Computed values

- HfO$_{2}$ (Pca2₁), clamped to the polar phase's (001) plane at +2% biaxial strain, in its own lowest orientation: r2SCAN+rVV10 volume per cation site 33.86 Å³, mean in-plane stress (positive if tensile) 6.7 GPa
- CH$_{3}$O* → CH$_{3}$* + O* on Rh(111): r2SCAN+rVV10//rev-vdW-DF2 (remark: not checked against measurements; the slab's lower magnetic state isn't used) reaction energy (each species adsorbed separately) -0.42 eV
- thermal ALD of Al3Ta on Al-terminated Al3Ta(110) from TaBr5, then AlH(CH3)2, doses: 10 Pa for 2 s then 100 Pa for 10 s, with 5 s purges: a mean-field microkinetic model on optB88-vdW//rev-vdW-DF2 (worse than guessing on published processes) (remark: this model missed its lab check; saturation is unsure, as dense layers rebuild the surface; self-limited growth, off the film's composition; the outcome rests on a by-product's vapour pressure, which is very unsure) net Al growth per cycle (200 °C) 3.0 atoms/nm², net Ta growth per cycle (200 °C) 4.4 atoms/nm²
- Cl atom transfer from adsorbed SiCl$_{2}$N(CH$_{3}$)$_{2}$ to the Si-terminated Mo$_{3}$Si(110) surface, leaving SiClN(CH$_{3}$)$_{2}$*: rev-vdW-DF2 (remark: not checked against measurements) reaction energy (each species adsorbed separately) 0.06 eV
- O$_{3}$ adsorbed on the Ru(10$\bar{1}$5) surface: rev-vdW-DF2 (remark: some starts fell apart, so it may be short-lived) zero-point energy change on adsorption -0.01 eV, net Bader charge on the adsorbate -0.83 e, work function change on adsorption (one adsorbate per 1.35 nm²) 0.39 eV, highest harmonic wavenumber of the adsorbate 772 cm-1
- gaseous WO(NH2)2⁺, doublet, cation of: diamidooxotungsten: ωB97X-D3(BJ) Hirshfeld charge on the W atom 0.96 e, Hirshfeld charge on the O atom -0.22 e, Hirshfeld charge on each amido ligand 0.13 e, Hirshfeld spin population on the W atom 1.03, Hirshfeld spin population on the O atom -0.01, Hirshfeld spin population on each amido ligand -0.01
- t-Hf$_{0.5}$Zr$_{0.5}$O$_{2}$ (112) slab in vacuum (P42/nmc, 8 cation layers), indexed on a 3.6 × 3.6 × 5.2 Å cell, Hf and Zr in alternate planes, with 3 × (O added as a peroxide) on each face per 37 Å² cell: r2SCAN+rVV10 (remark: not checked against measurements; it may have no barrier to the lower form; only metastable) spacing between cation layers 7 and 8 (counted from the face with the higher vacuum level) 1.755 Å
- an O vacancy with added 2 H near the interface of amorphous Al2O3 on amorphous InGa3Zn2O8, 0.7 Å into the amorphous Al2O3 from interface 1: r2SCAN meta-GGA (remark: one site in one model; one charge is only metastable; the passivant doesn't stay bonded at the defect; includes a wider rearrangement of the stack; an unsure charge correction; the same calculation in HSE06 missed its lab check) transition level above valence band of amorphous InGa3Zn2O8 (+4/+2) 2.28 eV, transition level above valence band of amorphous InGa3Zn2O8 (+4/0) 2.32 eV
- Al-terminated CsCl-type NiAl(100) with 6.9 N atoms per nm², deposited at random and annealed, mean of 2 samples, 131 Å² surface cell: LAK + Boltzmann transport (remark: the same calculation in r2SCAN missed its lab check on pure metals) diffuseness 1 - p of electron scattering (share of drift momentum lost, 0 if specular) 0.800, added resistivity times thickness per surface of a thick film 9.03 μΩ cm nm
- stack of monoclinic HfO2(010) between Pt(111) electrodes, interface 2: DFT (PBEsol) (remark: one small model of the interface; the same calculation in HSE06 failed its lab check) electron barrier from the Fermi level to the oxide's CBM 1.79 eV
- Ge dangling bond backed by two Si and one Ge near the interface of SiO$_{2}$ on relaxed Si$_{0.25}$Ge$_{0.75}$(001), 1.4 Å into the Si0.25Ge0.75 from interface 1, total charge 0, reaction: Ge• + H2 → Ge-H + H: r2SCAN + harmonic transition-state theory (remark: one path at one site in one model; the released atom ends up bonded, not free; only H's modes are counted; no tunnelling; the same calculation in HSE06 missed its lab check) kinetic isotope effect on the forward rate, hydrogen over deuterium (at 125 °C) 4.9, kinetic isotope effect on the forward rate, hydrogen over deuterium (at 400 °C) 2.9, kinetic isotope effect on the reverse rate, hydrogen over deuterium (at 125 °C) 3.9, kinetic isotope effect on the reverse rate, hydrogen over deuterium (at 400 °C) 2.2
- decomposition of adsorbed CH$_{3}$N(C)CHC to adsorbed CH$_{3}$NC and adsorbed CHC on the Ni(111) surface: harmonic transition-state theory on rev-vdW-DF2 (remark: this method missed its lab check on barriers) log10 of the forward rate constant in s⁻¹ (200 °C) 1.8, log10 of the forward rate constant in s⁻¹ (300 °C) 3.9, log10 of the forward rate constant in s⁻¹ (400 °C) 5.3, log10 of the backward rate constant in s⁻¹ (300 °C, per site at unit coverages) 1.4
- antiparallel-stacked bilayer SnSe$_{2}$ (AbC CbA), under a vertical pressure of 1 GPa, sites lettered from the bottom, anions in capitals: DFT-LDA (remark: not checked against measurements) energy (enthalpy) relative to AbC AcB stacking 189.60 meV per unit cell, interlayer spacing between the facing atomic planes 3.549 Å
- the gas-phase dissociative ionization e⁻ + Ga(SiH3)3 → Ga(SiH3)2⁺ + SiH3 + 2 e⁻: r2SCAN-D4//ωB97X-D3(BJ) (remark: not checked against measurements) thermochemical threshold energy at 0 K 9.02 eV
- aqueous-phase [Ti(C$_{10}$H$_{12}$N$_{2}$O$_{8}$)(H$_{2}$O)], distorted pentagonal bipyramidal, singlet, ligand bound by 2 amine N and 4 carboxyl O; ligand, in any protonation state: ethylenediaminetetraacetate: B3LYP-D4/C-PCM with no outer waters shortest bond length from Ti to the ligand's carboxyl O 1.914 Å, longest bond length from Ti to the ligand's carboxyl O 1.999 Å, bond length from Ti to the ligand's amine N 2.333 Å, bond length from Ti to water 2.113 Å
- Ir (single atom) / free-standing pristine 1L 1H-WSe$_{2}$: rev-vdW-DF2 on r2SCAN+rVV10 geometries (remark: not checked against measurements) barrier to pass through the sheet from its deepest site 1.47 eV
- amorphous SiO$_{2}$ surface with an OH density of 4.1 nm⁻², reaction C3H9OSi* + H* → C3H10OSi at a full inhibitor layer of hexamethyldisilazane (bound by SiMe3(NHSiMe3) + H* → SiC3H9* + SiC3H11N; 2.8 per nm²), 1.45 nm² cell: r2SCAN+rVV10 (remark: this method missed its lab check on layers' densities and losses; a lower path may exist; an unconfirmed saddle; one patch of a glass that a learned potential made; the slab has a lower form) activation barrier 1.49 eV
- hydrogenated amorphous carbon (a-C:H) with 36% H (modelled as C96H54), one CO molecule, at one cell's lowest site, centred 2.67 Å from the nearest atom of the undisturbed glass, closest contact O to H 2.52 Å: r2SCAN+rVV10 (remark: not checked against measurements; the glass is a bond-switching model; for the intact gas, which may also react with the glass) solution energy (from the free gas, negative if bound) -0.39 eV, zero-point correction to the solution energy 0.03 eV
- gas-phase cleavage of the parent ion SiH$_{3}$I⁺ into the fragment ion SiH$_{3}$⁺ and atomic I: ωB97M-V//ωB97X-D3(BJ) (remark: not checked against measurements) dissociation energy at 0 K 1.65 eV
- cleavage of adsorbed IrO(chd) into surface-bound IrO and chd fragments on Ir(111), chd: 1,3-cyclohexadiene: r2SCAN+rVV10//rev-vdW-DF2 (remark: this method puts whole depositions too far uphill) reaction energy (each species adsorbed separately) -0.59 eV
- wurtzite ZnO with Ca on 8.33% of the cation sites, stress-free, one quasi-random Zn44Ca4O48 cell, uniform polarization reversal through the layered hexagonal structure: DFT (PBEsol) (remark: the same calculation in r2SCAN+rVV10 missed its lab check; real films switch at far lower fields) intrinsic coercive field from the path's steepest slope (forward) 16.5 MV/cm, intrinsic coercive field from the path's steepest slope (backward) 16.6 MV/cm
- titanium tin carbide MAX phase (P6$_{3}$/mmc), r2SCAN structure: HSE06 + Boltzmann transport with a constant mean free path (remark: the same calculation in r2SCAN missed its lab check; so anisotropic that a polycrystal's value can lie far from the mean) ordinary weak-field Hall coefficient at 295 K (negative if electron-like) (field along a) -1.61 ×10⁻¹⁰ m³/C, ordinary weak-field Hall coefficient at 295 K (negative if electron-like) (field along c) -1.08 ×10⁻¹⁰ m³/C, ordinary weak-field Hall coefficient at 295 K (negative if electron-like) (averaged over directions) -1.43 ×10⁻¹⁰ m³/C
- in-layer molybdenum interstitial in freestanding single-layer 2H-MoS$_{2}$ biaxially stretched by 2%: HSE06 hybrid DFT (remark: not checked against measurements) formation energy when neutral (from bcc Mo) 3.63 eV, formation energy when neutral (Mo-rich) 3.63 eV, formation energy when neutral (S-rich) 6.51 eV
- wurtzite-type AlN with scandium substituted on 8.33% of the cation sites, (0001) film at -1% biaxial strain, one quasi-random Al44Sc4N48 cell: r2SCAN+rVV10 (remark: not checked against measurements) lattice constant a 3.110 Å, lattice constant c 5.022 Å
- Gd+Ta co-substituted ZrO$_{2}$ with the tetragonal P42/nmc structure (cation-site fractions: 3.12% Gd, 3.12% Ta), stress-free, one quasi-random Zr30GdTaO64 cell: DFT-LDA (remark: not checked against measurements) shortest edge of the pseudocubic cell 5.036 Å, middle edge of the pseudocubic cell 5.043 Å, longest edge of the pseudocubic cell 5.116 Å
- polar Pca2_1 Hf$_{0.5}$Zr$_{0.5}$O$_{2}$(001) slab between two CoAl(110) electrodes held at the same potential, 8 cation planes thick, ordered alloy, CsCl-type CoAl strained to fit the film, abrupt single-domain model, polarization counted from cubic fluorite: spin-polarized r2SCAN+rVV10 on geometries relaxed without spin (remark: the same calculation in HSE06 missed its lab check; the electrode is strained by up to 6.9%; sensitive to spin) electron barrier (interface that the polarization points away from) 1.40 eV, electron barrier (interface that the polarization points toward) 2.35 eV, hole barrier (interface that the polarization points away from) 3.23 eV, hole barrier (interface that the polarization points toward) 2.28 eV
- Rb–Os pair (neutral atoms, isolated), lowest electronic state found, positive if the Os end is positive: scalar-relativistic r2SCAN dipole moment (0.35 Å apart) -2.39 D, dipole moment (0.4 Å apart) -3.61 D, dipole moment (0.45 Å apart) -1.99 D, dipole moment (0.5 Å apart) -0.41 D, dipole moment (0.6 Å apart) 1.75 D, dipole moment (0.7 Å apart) 1.52 D
- amorphous indium-gallium oxide (1:5 In:Ga), O atom (bonded to 3 Ga; 3.85 Å from the defect) (the higher in shift of 2 such) at interstitial H (charge +1; as a hydroxyl; nearest metals Ga at 2.4 Å, Ga at 2.6 Å, In at 2.7 Å, Ga at 2.9 Å and Ga at 3.6 Å): r2SCAN meta-GGA (remark: not checked against measurements; a learned potential made the glass; without the cell's charged background, about 0.2 eV higher per unit of positive charge; with the core hole its sign may differ) initial-state O 1s binding-energy shift (relative to its element's mean in the defect-free film) 0.83 eV, initial-state O 1s binding-energy shift (relative to the same atom without the defect) 0.07 eV
- silicon-I, defect pair of In at a substitutional site and a vacancy (InSi–VSi), in the lowest form on its migration path: DFT (PBEsol) (remark: the same calculation in r2SCAN missed its lab check) relaxation volume (charge 0) -13.9 Å³
- Zr–Sn pair (neutral atoms, isolated), lowest electronic state found, relative to the separate atoms: scalar-relativistic MP2 (remark: not checked against measurements) interaction energy (0.4 Å apart) 5517.4 eV, interaction energy (0.5 Å apart) 2894.8 eV, interaction energy (0.6 Å apart) 1674.9 eV, interaction energy (0.7 Å apart) 993.6 eV, interaction energy (0.8 Å apart) 590.4 eV, interaction energy (0.9 Å apart) 363.6 eV
- a-InGaZnO$_{4}$, O atom (bonded to 3 In and 1 Zn; 3.49 Å from the defect) at interstitial H (charge -1; as a hydroxyl; nearest metals In at 2.6 Å, Zn at 2.6 Å, Ga at 2.7 Å, Ga at 2.8 Å and In at 3.0 Å): r2SCAN meta-GGA (remark: such values missed their lab check; a learned potential made the glass; metals trap two of the electrons, and in HSE06 such forms are almost never as stable as charge +1; includes a lasting rearrangement of the glass) quadrupole coupling C_Q of ¹⁷O 3.09 MHz, field-gradient asymmetry η 0.28
- fluorine-modified α-Al$_{2}$O$_{3}$(0001) (10.2 O/nm² of the bare surface replaced, each by 2 F), 1.37 nm² cell: RPBE//r2SCAN+rVV10 (remark: a rebuilt layer, which a real surface needn't reach) shift of the vacuum level from the unmodified surface (against the potential deep in the slab) 2.82 eV